We ran r2SCAN+rVV10 on a ferroelectric Pca2_1 ZrO$_{2}$(111) film sandwiched between Ru(0001) electrodes under short-circuit conditions (6 cation planes thick, hcp Ru strained to fit the film, abrupt single-domain model, polarization counted from cubic fluorite, with 1/2 O removed for each outermost cation at its top interface, polarized away from the top interface) (remark: not checked against measurements; includes any change in the interface's reconstruction) and found that its energy relative to the stoichiometric interface (O$_{2}$ reference at 0 K, uncorrected) is 3.97 eV per O removed.

We ran r2SCAN+rVV10 on a ferroelectric Pca2_1 HfO$_{2}$(001) film sandwiched between W(110) electrodes under short-circuit conditions (8 cation planes thick, bcc W strained to fit the film, abrupt single-domain model, polarization counted from cubic fluorite, with 1/2 O removed for each outermost cation at its top interface, polarized away from the top interface) (remark: not checked against measurements; includes any change in the interface's reconstruction) and found that its energy relative to the stoichiometric interface (O$_{2}$ reference at 0 K, uncorrected) is 4.44 eV per O removed.